{"compound": "c-BN", "system": "Mn at the B position (Mn_B), total magnetic moment 4 μB for q = 0 and 5 μB for q = -1", "method": "HISS", "remark": "such values missed their lab check", "reorganization energy in charge state 0, from the optimized geometry of charge state -1 [eV]": 0.60, "dimensionless Huang–Rhys coupling constant S for the defect relaxing in charge state 0 from its charge -1 geometry": 5.7, "ħΩ (charge 0, 0/-1 configuration coordinate) [meV]": 95, "reorganization energy in charge state -1, from the optimized geometry of charge state 0 [eV]": 0.65, "dimensionless Huang–Rhys coupling constant S for the defect relaxing in charge state -1 from its charge 0 geometry": 6.0, "ħΩ (charge -1, 0/-1 configuration coordinate) [meV]": 99}
{"compound": "zinc-blende GaAs", "space_group": "F-43m", "system": "vacancy–Zn defect pair (V_As–Zn_Ga), total magnetic moment 0 μB for q = 0 and 1 μB for q = -1, metastable configuration at q = 0", "method": "DFT-r2SCAN", "remark": "one charge is never the lowest (negative U); such values missed their lab check", "reorganization energy in charge state 0, from the optimized geometry of charge state -1 [eV]": 0.35, "dimensionless Huang–Rhys coupling constant S for the defect relaxing in charge state 0 from its charge -1 geometry": 30, "ħΩ (charge 0, 0/-1 configuration coordinate) [meV]": 11, "reorganization energy in charge state -1, from the optimized geometry of charge state 0 [eV]": 0.47, "dimensionless Huang–Rhys coupling constant S for the defect relaxing in charge state -1 from its charge 0 geometry": 39, "ħΩ (charge -1, 0/-1 configuration coordinate) [meV]": 12}
{"compound": "α-quartz SiO2", "space_group": "P3221", "system": "Zr–Ge defect pair (Zr_Si–Ge_Si), total magnetic moment 0 μB for q = 0 and 1 μB for q = -1", "method": "DFT-r2SCAN", "remark": "the same atoms are lower as another defect; the pair isn't bound at some charges; such values missed their lab check", "reorganization energy in charge state 0, from the optimized geometry of charge state -1 [eV]": 2.98}
{"compound": "hexagonal GaN", "system": "interstitial Ta atom (Ta_i), total magnetic moment 1 μB for q = +4 and 0 μB for q = +3, metastable configuration at q = +4", "method": "DFT-r2SCAN", "remark": "the same atoms are lower as another defect; an unsure charge correction; such values missed their lab check", "reorganization energy in charge state +4, from the optimized geometry of charge state +3 [eV]": 0.65, "dimensionless Huang–Rhys coupling constant S for the defect relaxing in charge state +4 from its charge +3 geometry": 21, "ħΩ (charge +4, +4/+3 configuration coordinate) [meV]": 26, "reorganization energy in charge state +3, from the optimized geometry of charge state +4 [eV]": 0.70, "dimensionless Huang–Rhys coupling constant S for the defect relaxing in charge state +3 from its charge +4 geometry": 22, "ħΩ (charge +3, +4/+3 configuration coordinate) [meV]": 27}
{"compound": "4H-SiC", "space_group": "P63mc", "system": "vacancy–Si defect pair (V_C–Si_C), C h site and C k site, spin polarization 1 μB at q=+1, 0 μB at q=0, metastable atomic arrangement at q=+1", "method": "DFT-r2SCAN", "remark": "such values missed their lab check", "reorganization energy in charge state +1, from the optimized geometry of charge state 0 [eV]": 0.50, "dimensionless Huang–Rhys coupling constant S for the defect relaxing in charge state +1 from its charge 0 geometry": 13, "ħΩ (charge +1, +1/0 configuration coordinate) [meV]": 34, "reorganization energy in charge state 0, from the optimized geometry of charge state +1 [eV]": 0.53, "dimensionless Huang–Rhys coupling constant S for the defect relaxing in charge state 0 from its charge +1 geometry": 13, "ħΩ (charge 0, +1/0 configuration coordinate) [meV]": 37}
{"compound": "monoclinic As2Se3", "space_group": "C2/m", "system": "B at the As position (B_As), 4i site, CN = 6 (Se), mean d = 2.69 Å", "method": "r2SCAN+rVV10 with HSE06 band edges", "remark": "unreliable, as a larger cell changes the relaxation energy greatly; this method missed its lab check on levels", "Franck–Condon relaxation energy on electron trapping by the -1 charge state [eV]": 0.80}
{"compound": "c-Si", "system": "N–Sn defect pair (N_i–Sn_Si), total magnetic moment 0 μB for q = +1 and 1 μB for q = 0", "method": "DFT-HSE06", "remark": "such values missed their lab check", "reorganization energy in charge state +1, from the optimized geometry of charge state 0 [eV]": 0.11, "dimensionless Huang–Rhys coupling constant S for the defect relaxing in charge state +1 from its charge 0 geometry": 5.7, "ħΩ (charge +1, +1/0 configuration coordinate) [meV]": 20, "reorganization energy in charge state 0, from the optimized geometry of charge state +1 [eV]": 0.11, "dimensionless Huang–Rhys coupling constant S for the defect relaxing in charge state 0 from its charge +1 geometry": 5.6, "ħΩ (charge 0, +1/0 configuration coordinate) [meV]": 20}
{"compound": "m-HfO2", "system": "vacancy–Lu defect pair (V_O–Lu_Hf), O site, CN = 3 (Hf), d_avg = 2.08 Å, M = 1 μB (q = 0), 0 μB (q = -1)", "method": "DD-r2SCAN", "remark": "such values missed their lab check", "reorganization energy in charge state 0, from the optimized geometry of charge state -1 [eV]": 1.00, "dimensionless Huang–Rhys coupling constant S for the defect relaxing in charge state 0 from its charge -1 geometry": 31, "ħΩ (charge 0, 0/-1 configuration coordinate) [meV]": 26, "reorganization energy in charge state -1, from the optimized geometry of charge state 0 [eV]": 0.95, "dimensionless Huang–Rhys coupling constant S for the defect relaxing in charge state -1 from its charge 0 geometry": 30, "ħΩ (charge -1, 0/-1 configuration coordinate) [meV]": 25}